MACE-MPA-0 (machine-learned potential) run on ZrMoSi4 [P2] finished: average volume per atom = 15.0 Å^3/atom
SevenNet-0 (machine-learned potential) run on CsTlBr3 [Pm-3m] finished: longitudinal wave velocity of the polycrystalline aggregate = 2.380 km s⁻¹, speed of sound (shear waves, polycrystal) = 1.227 km s⁻¹, Debye temperature ΘD from the average sound velocity = 119.1 K
DFT (PBE) run on NiCu4 [C2/m] finished: average volume per atom = 11.7 Å^3/atom
DFT (PBEsol) run on YVO3 [Imma], +2% uniaxial strain along [010] finished: net magnetization = 0.40 μ_B/atom
DFT (PBE) run on TiCrTe2 [P-3m1] finished: Fermi velocity averaged over the Fermi surface = 2.505 10⁵ m/s, spin polarization near EF = 4.01 %, highest spin magnetic moment among all atomic sites = 3.594 μB
DFT (PBE) run on antiperovskite Fe3RhN, -0.5% biaxial strain in the (001) plane finished: mass density = 8.342 g/cm³, mean nearest-neighbour distance = 2.076 Å, shortest Fe–X distance (X in the first shell) = 1.914 Å, distance from iron to the furthest atom in its first coordination sphere = 1.932 Å, lattice strain perpendicular to the (001) planes = 0.412 %
DFT (r2SCAN) run on Ti3SiO8 [C2/m], +2% biaxial strain in the (001) plane finished: calculated band gap = 1.86 eV
DFT (LDA) run on NaAgSe [P4/nmm], +1.5% biaxial strain in the (001) plane finished: average volume per atom = 20.5 Å^3/atom
DFT (PBE) run on W3Cr2Si3 [Cmcm] finished: a = 3.233 Å, unit-cell parameter b = 10.99 Å, lattice constant c = 12.36 Å
DFT (PBE) run on MgZnSSe [P3m1], -1% biaxial strain in the (0001) plane finished: calculated band gap = 1.65 eV
PBEsol+SOC run on AlBP2, sheet finished: CBM depth below vacuum = 3.67 eV
SevenNet-0 (machine-learned potential) run on Pb2ZrHfO6 [P4mm] (remark: without LO-TO splitting) finished: top zone-centre optical mode = 751 cm^-1
r²SCANh run on Sr2TiSnO6 [I4/m], -0.8% uniaxial strain along [100] finished: calculated smallest valence-to-conduction band gap at the same k-point = 4.474 eV
r²SCAN+D3(BJ)-ATM run on rock-salt TiN, +2% uniaxial strain along [001] (remark: without LO-TO splitting) finished: top zone-centre optical mode = 537 cm^-1
rev-vdW-DF2 run on MoPI [P-6m2], at 1 GPa finished: a = 3.381 Å, lattice constant c = 12.31 Å, mass density = 6.915 g/cm³, mean nearest-neighbour distance = 2.617 Å, shortest I–X distance (X in the first shell) = 2.797 Å, distance from iodine to the furthest atom in its first coordination sphere = 2.797 Å
DFT (PBEsol) run on MnFe4 [I4/mmm], +2% biaxial strain in the (001) plane (remark: doubtful) finished: net magnetization = 1.42 μ_B/atom